At the r2SCAN level, YPd₃Zn₂ [P6₃/mmc, #194] shows a net magnetization of 0.00 μB/atom.
At the HSEsol level, PbZn₁₅Ti₁₆O₄₈ [R3, #146] shows a calculated band gap of 3.02 eV.
According to r2SCAN+rVV10, the (10-17) surface of La2NBr2 [R-3m] has a surface energy of 0.26 J m-2.
According to PET-MAD, by classical dynamics, K2Hf3Se6 [C2/m] (element: K, temperature: 600, vacancies: 2) has a log10 K self-diffusivity (or upper limit) in MD simulations with a universal machine-learned force field at T = 600 K and 2% K-site vacancy concentration of -6.22 cm²/s and an activation energy for K diffusion with 2% K vacancies from MD with a universal potential of 0.49 eV.
According to r2SCAN+rVV10, CuPdAsSe₂ [Cmc2₁, #36] has a net magnetization of 0.00 μB/atom.
At the r2SCAN level, CuGePS [Pca2₁, #29] shows a volumetric mass density of 4.42 g/cm^3, a signed distance to the hull of all other phases (positive above) of 7 meV per atom and a cohesion energy of 3.81 eV/atom.
At the r2SCAN level, a dilute C dopant in YTaN₂ [Pnma, #62] shows an enthalpy of solution of C substituting for N of -0.55 eV, a N-site substitutional solution enthalpy of C at solute saturation of 0.43 eV and a volume change per C atom substituting for N of 0.9 Å³.
At the r2SCAN+rVV10 level, Sc₂Pt₉Sb(111) surface [P4/mmm, #123] shows a surface energy of 2.14 J m-2.